Calculated properties

a-In–Ga–Zn–O with cation ratio In:Ga:Zn = 4:1:1, In atom (bonded to 5 O and 1 H; to 5 O without the defect; 2.37 Å from the defect) at interstitial H (charge -1; as H on metal; nearest metals Zn at 1.7 Å, In at 2.3 Å, In at 2.4 Å, In at 2.5 Å and In at 3.0 Å)
functional: LAK on r2SCAN geometries
remark: such values missed their lab check, which had only other elements; a learned potential made the glass; usually not the lowest form at this charge; includes a lasting rearrangement of the glass
C_Q (e²qQ/h) of ¹¹⁵In: -170 MHz

individual Ir atom on an uncovered InAs(110) substrate
functional: PBEsol
remark: the same calculation in r2SCAN+rVV10 missed its lab check on barriers; the adatom is metastable, as it's lower once it enters or rearranges the surface; it may sink or react before it hops; it lies within the top layers, so is no ordinary adatom; probably depends on the cell's size
ΔE_hop, easy direction: 0.731 eV

bulk ZnF2 in P42/mnm, etch reaction ZnF2(s) + Hacac(g) → ZnF(acac)(g) + HF(g)
functional: rev-vdW-DF2//r2SCAN+rVV10
remark: only r2SCAN+rVV10 has a lab check's verdict
overall energy of reaction per atom etched: 1.78 eV

overlayer of N(CH3)2 on the Mo/N-terminated (001) surface of β-Mo2N, slab cell with a surface area of 1.08 nm²
functional: optB88-vdW//rev-vdW-DF2
remark: not checked against measurements
adlayer energy of formation normalized per adsorbate, 6.5 adsorbates per nm², reference gases CH4, NH3 and H2: 1.41 eV

a-In–Ga–Zn–O with cation ratio In:Ga:Zn = 3:1:2, O atom (bonded to 1 In and 3 Zn; 3.35 Å from the defect) at an O vacancy (charge +2; the missing O was bonded to 3 In and 1 Zn; nearest metals Zn at 1.9 Å, In at 1.9 Å, In at 2.6 Å, In at 2.9 Å and In at 3.0 Å)
functional: r2SCAN
remark: such values missed their lab check; a learned potential made the glass
nuclear quadrupole coupling constant C_Q of ¹⁷O: 2.68 MHz
ηQ: 0.75

isolated Si adatom on clean, distorted cubic TaN(100)
functional: rev-vdW-DF2
remark: not checked against measurements; the adatom is metastable, as it's lower once it enters or rearranges the surface; a soft, vacancy-free slab, unlike the real crystal
E_ads (vs. isolated atom, negative = bound): -4.413 eV

α-quartz SiO2(0001) with 9.7 geminal silanols per nm², after replacing 9.7 OH per nm² by F, 1.44 nm² cell
functional: r2SCAN+rVV10
remark: from a provisional projection
arithmetic mean of the F-Si ICOHP over added F atoms bonded to 1 Si: -9.21 eV
mean fluorine–silicon bond order (ICOBI) for added fluorine bound to 1 Si: 0.69

clean anatase TiO2(101) surface, surface O atom (bonded to 2 Ti, and to Hf of the adsorbate; level with the adsorbate-free surface's top heavy atom; one of 2 alike) beside the adsorbed product of the step HfCl4 → HfCl3* + Cl*, 0.86 nm⁻² coverage
functional: HSE06 ΔSCF on r2SCAN+rVV10 geometries
remark: its lab check passed, but had no case like this; the product may have lower forms
EB(O 1s) (adsorbate-free surface E_vac = 0, calibrated to one experimental line): 535.88 eV
O 1s CLS relative to the substrate component: 0.24 eV